Computed values

* amorphous InGaZnO4 surface with an OH density of 6.9 nm⁻², reaction O-Si(SiCl3)Cl2* + H2O → O-Si(SiCl3)Cl(OH)* + HCl (co-reactant's ligand exchange; following O-H* + Si2Cl6 → O-Si(SiCl3)Cl2* + HCl; the grafted Si is bonded to one O of the surface; SiCl3 = trichlorosilyl), 1.16 nm² surface cell: transition-state theory on r²SCAN+rVV10 (remark: this method missed its lab check on barriers; one patch of a glass that a learned potential made) log10 k (s⁻¹) for barrier crossing starting from an intermediate, 300 °C 4.9, log10 k (s⁻¹) for barrier crossing starting from an intermediate, 400 °C 6.1
* silica (P3121), α-quartz structure, uniaxial tension along [10-10], all other stress components relaxed: DFT (r2SCAN) E_strain at tensile strain ε = 42.5% 872.3 meV/atom, E_strain at tensile strain ε = 43.8% 922.7 meV/atom
* Sb adatom at a close-packed Mo(110) step: transition-state theory on PBEsol with r²SCAN+rVV10's prefactor (remark: the same calculation in r2SCAN+rVV10 missed its lab check on barriers) jump rate per path parallel to the step at its foot, 25 °C 9800 s⁻¹, jump rate per path parallel to the step at its foot, 100 °C 450000 s⁻¹, jump rate per path parallel to the step at its foot, 250 °C 3.5e+07 s⁻¹, jump rate per path parallel to the step at its foot, 400 °C 3.9e+08 s⁻¹
* a-HfO2 (6.7 OH/nm²), band of the O-H stretch of OH bonded to two Hf (the 2nd highest in wavenumber of 3 such; 2 modes per cell), cell area 1.2 nm²: r²SCAN+rVV10 (remark: one small patch, and a learned potential made the glass) bond length averaged over the stretching bonds 0.961 Å, Cartesian spring constant between the bonded atoms along the internuclear axis 49.6 eV/Å²
* bare (0001)-oriented ruthenium surface, surface Ru atom (bonded to 9 Ru, and to F of the adsorbate; level with the adsorbate-free surface's top heavy atom; one of 8 alike) beside reacted NF3 (split into N (on Ru) and 3 × F (on Ru)), adsorbed at an areal density of 0.99/nm²: RPBE ΔSCF on r²SCAN+rVV10 geometries (remark: its lab check passed, but had no case like this; other products may be lower) ruthenium 3d5/2 electron binding energy below the Fermi level after calibration against a single experimental peak 279.76 eV, E_B(Ru 3d5/2) − E_B(substrate Ru 3d5/2) -0.24 eV
* Zn substituting for Mo at the (112)[1-10] symmetric tilt grain boundary in C11b MoSi2, 1.22 solute atoms per nm²: LAK + Landauer transport (remark: the same calculation in r2SCAN missed its lab check on pure metals' clean boundaries; may not be converged; sensitive to the cell, as the crystal has few channels) increase in resistance-area product over the clean boundary -2.3 fΩ m², areal resistance 14.1 fΩ m², ⟨R⟩, average electron reflection probability 62.2 %, Landauer conductance per unit area 0.04402 ×10¹⁵ S/m²
* a-Si3N4 with 4.3 NH2/nm² and 4.3 NH/nm², reaction N-H* + HfCpCl3 → N-Hf(C5H5)Cl2* + HCl (HfCpCl3 = trichloro(cyclopentadienyl)hafnium) at a full inhibitor layer of acetic acid (bound by AcOH + NH2* → C2H3O2* + NH3; 4.3 per nm²), 10 Pa gas pressure, 1.16 nm² cell: transition-state theory on HSE06-D3(BJ)//r²SCAN+rVV10 (remark: not checked against measurements; its edge-sharing tetrahedra may be unusually reactive; one patch of a glass that a learned potential made; the slab has a lower form; with estimated vibrations) log10 of the net rate per site in s⁻¹ at 150 °C, for this reaction in the absence of competing ones -13.4, log10 of the net rate per site in s⁻¹ at 250 °C, for this reaction in the absence of competing ones -11.5, log10 of the net rate per site in s⁻¹ at 350 °C, for this reaction in the absence of competing ones -10.3